a Si vacancy near the interface of SiO2 on 4H-SiC(1-100), 0.2 Å into the 4H-SiC from interface 2, at a site bonded to 3 C + 1 O | HISS (remark: one site in one model; the defect moves or rebonds away from this site; a broken-symmetry spin state; the same calculation in HSE06 missed its lab check) | Hubbard U of the defect level, U_eff, with q = 0 as the middle charge state -0.09 eV | Hubbard U of the defect level, U_eff, with q = -1 as the middle charge state 0.61 eV
near-interface oxygen vacancy in a-La2O3/a-HfO2, 4.3 Å deep in the a-HfO2 layer measured from interface 1, bonded to 3 Hf | HSE06 (remark: one site in one model; a nearby site is lower; a lower state of another sort isn't counted; includes a wider rearrangement of the stack; a lower structure may be missing; this method missed its lab check) | Hubbard U of the defect level, U_eff, with q = +1 as the middle charge state 0.64 eV
Hf-site Nb near the a-HfO2/a-SiO2 interface, 0.2 Å deep in the a-HfO2 layer measured from interface 2, bonded to 7 O | r2SCAN (remark: one site in one model; not converged with the cell's size; the same calculation in HSE06 missed its lab check) | Hubbard U of the defect level, U_eff, with q = 0 as the middle charge state 0.88 eV | Hubbard U of the defect level, U_eff, with q = -1 as the middle charge state 0.43 eV
Al-site Hf near the a-HfO2/a-Al2O3 interface, 1.1 Å deep in the a-Al2O3 layer measured from interface 1, bonded to 5 O | HSE06 (remark: one site in one model; not converged with the cell's size; this method missed its lab check) | Hubbard U of the defect level, U_eff, with q = 0 as the middle charge state -0.64 eV
As vacancy near the interface of Al2O3 on As-terminated In0.5Ga0.5As(001), 3.8 Å into the In0.5Ga0.5As from interface 1, the upper As-terminated (001) face of In0.5Ga0.5As against Al2O3, site bonded to 2 Ga + 2 In | HISS (remark: one site in one model; includes a wider rearrangement of the stack; the same calculation in HSE06 missed its lab check) | Hubbard U of the defect level, U_eff, with q = +2 as the middle charge state -0.75 eV | Hubbard U of the defect level, U_eff, with q = +1 as the middle charge state 1.31 eV
V_Si near the interface of HfO2 over SiO2 on Si(110), 0.8 Å into the Si from interface 1, the upper (110) face of Si against SiO2, at a site bonded to 1 O + 3 Si | HSE06 (remark: one site in one model; includes a wider rearrangement of the stack; the carrier is trapped on other atoms nearby; this method missed its lab check) | Hubbard U of the defect level, U_eff, with q = 0 as the middle charge state 1.60 eV | Hubbard U of the defect level, U_eff, with q = -1 as the middle charge state 0.17 eV
H interstitial at the SiO2/Si0.75Ge0.25(001) interface (Si0.75Ge0.25 strained to Si), 1.0 Å from interface 2 in a-SiO2, bonded to 1 O for q = +1 and to 1 Si for q = -1 | HSE06 (remark: one site in one model; its rebonding leaves an atom further out short of a bond; this method missed its lab check) | Hubbard U of the defect level, U_eff, with q = 0 as the middle charge state -0.03 eV
V_Ga near the Si3N4/Al0.25Ga0.75N interface on the polar faces of Al0.25Ga0.75N, interface 1 (Si3N4 against metal-polar (0001) Al0.25Ga0.75N), 0.7 Å into Al0.25Ga0.75N, bonded to 4 N | TASK (remark: one site in one model; includes a wider rearrangement of the stack; the same calculation in HSE06 missed its lab check) | Hubbard U of the defect level, U_eff, with q = +1 as the middle charge state 1.38 eV | Hubbard U of the defect level, U_eff, with q = 0 as the middle charge state -0.39 eV